| Crystal | Space group | Functional | Result |
|---|---|---|---|
| Cs₃RbAu₄ | Im-3m, #229 | PET-MAD-S 1.6 (machine-learned potential) | G_VRH 7.85 GPa; Young's modulus (Voigt–Reuss–Hill average) 19.47 GPa; maximum zone-centre vibrational frequency of the computational cell 71.10 cm⁻¹; alloy formation enthalpy from the Pm-3m parent compounds CsAu and RbAu 4.567 meV atom⁻¹; νH 0.240; vL (polycrystal) 1.805 km s⁻¹ |
| GeSnSi₂O₈ | Pmmm, #47 | SevenNet-0 (machine-learned potential) | G_VRH 125.0 GPa; Young's modulus (Voigt–Reuss–Hill average) 318.6 GPa; maximum zone-centre vibrational frequency of the computational cell 904.1 cm⁻¹; alloy formation enthalpy from the Pmmm parent compounds GeSi₃O₈ and GeSn₃O₈ 122.0 meV atom⁻¹ |